We ran r2SCAN on a Hf2Ta2HgSi(011) slab (No. 22) and found that its work function is 4.04 eV.